{"compound": "Ca2Fe7O12", "space_group": "C2/m", "method": "r2SCAN+U", "remark": "the magnetic order is undecided", "maximum on-site magnetic moment [Bohr magnetons]": 3.98, "μ_0M [T]": 0.00, "E(lowest non-FM order) − E(FM) [meV per magnetic atom]": -32}
{"compound": "Al3 Ca2 Mn5", "space_group": "I4/mmm, No. 139", "method": "DFT-r2SCAN", "remark": "the magnetic order is undecided", "maximum on-site magnetic moment [Bohr magnetons]": 3.80, "μ_0M [T]": 0.69, "unsigned degree of spin polarisation at E_F [%]": 14, "E(lowest non-FM order) − E(FM) [meV per magnetic atom]": -77}
{"compound": "B2 FeCo", "space_group": "Pm-3m, No. 221", "measured": "ordered moment = 2.9 μB (for Fe, ordered alloy, neutron diffraction and magnetometer), saturation magnetisation = 2.433 T (wairauite)", "method": "DFT-r2SCAN", "maximum on-site magnetic moment [Bohr magnetons]": 3.09, "μ_0M [T]": 2.46, "unsigned degree of spin polarisation at E_F [%]": 18, "E(lowest non-FM order) − E(FM) [meV per magnetic atom]": 339}
{"compound": "spinel zinc manganite", "method": "r2SCAN+rVV10", "maximum on-site magnetic moment [Bohr magnetons]": 3.23, "μ_0M [T]": 0.00, "E(lowest non-FM order) − E(FM) [meV per magnetic atom]": -71}